Computed values

Task: estimate the PET-OMat-S (machine-learned potential) result for monoclinic NiZr2Ge2 [C2/m].
Answer: B0 138 GPa